DFT results

[MACE-MPA-0 (machine-learned potential)] TiMoCoAl intermetallic (space group F-43m, No. 216): single-crystal elastic constant C11 = 202.5 GPa, single-crystal elastic constant C12 = 175.1 GPa, single-crystal elastic constant C44 = -15.54 GPa
[PET-OMat-S (machine-learned potential)] Sc2CuGa2 intermetallic (space group P4/mbm, No. 127): single-crystal elastic constant C11 = 88.52 GPa, single-crystal elastic constant C12 = 101.8 GPa, single-crystal elastic constant C13 = 53.50 GPa, single-crystal elastic constant C33 = 143.4 GPa, single-crystal elastic constant C44 = 63.37 GPa
[SevenNet-l3i5 (machine-learned potential)] Fe2PdB2 (iron palladium boride) (space group P4/mbm, No. 127): single-crystal elastic constant C11 = 354.3 GPa, single-crystal elastic constant C12 = 240.1 GPa, single-crystal elastic constant C13 = 205.4 GPa, single-crystal elastic constant C33 = 246.9 GPa, single-crystal elastic constant C44 = 86.05 GPa
[SevenNet-0 (machine-learned potential)] Mg2Pd4In3 (space group P-3m1): single-crystal elastic constant C11 = 125.1 GPa, single-crystal elastic constant C12 = 95.93 GPa, single-crystal elastic constant C13 = 72.11 GPa, single-crystal elastic constant C33 = 130.1 GPa, single-crystal elastic constant C44 = 3.82 GPa
[EAM (force field)] TaAu4 intermetallic (space group I4/mmm, No. 139) (remark: doubtful: it relaxed to a cell whose proportions differ from the given one's by over 8%): single-crystal elastic constant C11 = 237.2 GPa, single-crystal elastic constant C12 = 94.03 GPa, single-crystal elastic constant C13 = 138.5 GPa, single-crystal elastic constant C33 = 170.9 GPa, single-crystal elastic constant C44 = 34.10 GPa
[SevenNet-l3i5 (machine-learned potential)] RhCu intermetallic (space group I4_1/amd, No. 141): single-crystal elastic constant C11 = 201.3 GPa, single-crystal elastic constant C12 = 223.4 GPa, single-crystal elastic constant C13 = 163.7 GPa, single-crystal elastic constant C33 = 215.3 GPa, single-crystal elastic constant C44 = 44.83 GPa
[HSE] LaAlS3 (lanthanum aluminum sulfide) (space group R-3c, No. 167) (remark: doubtful: the cell is unstable against strain in DFT): single-crystal elastic constant C11 = 105.5 GPa, single-crystal elastic constant C12 = 120.8 GPa, single-crystal elastic constant C13 = 54.51 GPa, single-crystal elastic constant C33 = 130.6 GPa, single-crystal elastic constant C44 = -36.72 GPa
[SevenNet-0 (machine-learned potential)] Ni2HfGe2 (nickel hafnium germanide) (space group P4/nmm, No. 129): single-crystal elastic constant C11 = 154.0 GPa, single-crystal elastic constant C12 = 156.6 GPa, single-crystal elastic constant C13 = 137.7 GPa, single-crystal elastic constant C33 = 210.2 GPa, single-crystal elastic constant C44 = 18.29 GPa
[optB88-vdW] ZnTe (space group P4/nmm): single-crystal elastic constant C11 = 66.33 GPa, single-crystal elastic constant C12 = 6.94 GPa, single-crystal elastic constant C13 = 11.52 GPa, single-crystal elastic constant C33 = 16.99 GPa, single-crystal elastic constant C44 = -1.37 GPa
[HSE] Rb2KNb3O9 (rubidium potassium niobium oxide) (space group P3m1, No. 156): single-crystal elastic constant C11 = 201.3 GPa, single-crystal elastic constant C12 = 64.71 GPa, single-crystal elastic constant C13 = 32.07 GPa, single-crystal elastic constant C33 = 201.7 GPa, single-crystal elastic constant C44 = 21.11 GPa
[PET-MAD-S 1.6 (machine-learned potential)] La3AuGa3Ge2 (lanthanum gold gallium germanide) (space group P-62m, No. 189): single-crystal elastic constant C11 = 39.54 GPa, single-crystal elastic constant C12 = 80.67 GPa, single-crystal elastic constant C13 = 42.98 GPa, single-crystal elastic constant C33 = 130.8 GPa, single-crystal elastic constant C44 = 30.09 GPa
[PET-OMat-S (machine-learned potential)] Ag4CuS2 (silver copper sulfide) (space group R-3m, No. 166): single-crystal elastic constant C11 = 69.13 GPa, single-crystal elastic constant C12 = 90.97 GPa, single-crystal elastic constant C13 = 33.00 GPa, single-crystal elastic constant C33 = 69.19 GPa, single-crystal elastic constant C44 = 4.84 GPa